Computed values

NbMoN₂ [P3m1]
functional: PET-OMat-S (machine-learned potential)
atomic volume: 12.7 Å^3/atom

PbZrO₂Se [P4/mmm], at p = 5 GPa
functional: DFT (PBEsol)
remark: without LO-TO splitting
maximum zone-center phonon frequency (no LO-TO splitting): 456 cm^-1

MgZnO₂ [P4/mmm]
functional: DFT (PBE)
lowest zone-center optical phonon frequency (negative if imaginary): 181.2 cm^-1
ε_∞ (isotropic average): 4.307

Ta₂Nb₃N₅ [R3̄m]
functional: PET-MAD-S 1.6 (machine-learned potential)
shear modulus (VRH average): 83.75 GPa
isotropic Young's modulus in the Voigt–Reuss–Hill (VRH) scheme: 225.2 GPa
stiffness matrix element C11: 350.1 GPa
stiffness matrix element C12: 164.4 GPa
stiffness matrix element C13: 210.0 GPa
stiffness matrix element C33: 304.2 GPa

Ru3AuAlB7 [Pm]
functional: DFT (PBE)
remark: doubtful: it includes the strain energy of another functional's geometry
formation energy from the elements: -0.01 eV atom⁻¹

Pt2MnGa [Fm-3m], on the lattice of Co2MnGa
functional: DFT (r2SCAN)
highest spin magnetic moment among all atomic sites: 3.519 Bohr magnetons

NbTi3Si4 [Pmmm]
functional: DFT (PBEsol)
formation energy from the elements: -0.57 eV atom⁻¹

WFeCo₂P₂ [Pmc2₁]
functional: MACE-MPA-0 (machine-learned potential)
lowest zone-center optical phonon frequency (negative if imaginary): 98.54 cm^-1

WO₂ [Fm3̄m]
functional: PBE+D3(BJ)
density: 12.02 g/cm³
avg. NN distance r_NN: 2.132 angstrom
a-axis lattice constant: 4.923 angstrom
minimum distance from W to any other atom: 2.132 angstrom
experiment: WO2 (P21/c): density 11.05 g/cm³

Sc₂Ge₂Te₅ [P3̄m1], -1.2% strain applied along the [0001] axis
functional: rev-vdW-DF2
mean transverse normal strain: 0.249 %

Zn₂SSe [P3m1]
functional: GLLB-SC
calculated lowest direct band-gap energy E_dir: 2.746 eV

MoGe2 [Pnma], +2% uniaxial strain along [001]
functional: r2SCAN+rVV10
DOS near E_F (about ±0.4 eV): 0.132 states/eV per atom